## α-cristobalite SiO2(101) slab with single (Q3) silanols at a coverage of 4.9 nm⁻², C atom (in C6H20Hf2N3O3; bonded to 3 H and N; one of 6 alike) of the adsorbed product of the step Hf-O-H* + Hf(NMe2)4 → Hf-O-Hf(NMe2)3* + HNMe2 (earlier: HfCl4 binds at O-H and loses Cl as HCl, then H2O replaces the grafted group's Cl with OH, releasing HCl (three times)), θ = 0.61 nm⁻²
PBEsol ΔSCF on r2SCAN+rVV10 geometries results
remark: not checked against measurements; the product may have lower forms
C 1s binding energy shift relative to C bonded to 3 H and one N in gas-phase TDMAH: -0.27 eV